Simulation summary

Within r2SCAN with spin–orbit coupling, electrons in Ga2Ti2O7 (P21/c) is found to have a Seebeck coefficient α for a doping density of 1e+18/cm³ at 900 K of -813 μV/K, a Seebeck coefficient α for a doping density of 1e+19/cm³ at 900 K of -615 μV/K, a Seebeck coefficient α for a doping density of 1e+20/cm³ at 900 K of -416 μV/K and a Seebeck coefficient α for a doping density of 1e+21/cm³ at 900 K of -216 μV/K.
Within r²SCAN, cubic FrY3F10 (#225) (at 600 K) is found to have a third-order anharmonic force in classically sampled thermal configurations as a percent of the harmonic force of 25, a percentage contribution of four-phonon processes to the scattering of heat-carrying phonons of 12 and a percentage contribution of tunneling to thermal conductivity of 31.